| formula | space group | system | functional | mean atomic volume [A^3/atom] |
|---|---|---|---|---|
| Y2Ga2AlInN6 | P1, no. 1 | P1 site ordering, fraction of unlike pairs = 43% | r2SCAN+D3(BJ)-ATM | 13.6 |
| Mg3BiPAs2 | P-6m2 | - | LDA | 28.3 |